DFT results

| Crystal | Space group | Functional | Result |
|---|---|---|---|
| trigonal Y₂LaSb₃ | No. 164 | r²SCAN+rVV10 | La 5d partial density of states at the Fermi level per eV per La atom 0.13; La 4f partial density of states at the Fermi level per eV per La atom 0.029; Y 4d partial density of states at the Fermi level per eV per Y atom 0.11; Sb 5s partial density of states at the Fermi level per eV per Sb atom 0.00; Sb 5p partial density of states at the Fermi level per eV per Sb atom 0.084 |
| tetragonal AlHf₄P | No. 97 | r2SCAN | Hf 5d partial density of states at the Fermi level per eV per Hf atom 0.42; Al 3p partial density of states at the Fermi level per eV per Al atom 0.13; P 3p partial density of states at the Fermi level per eV per P atom 0.037 |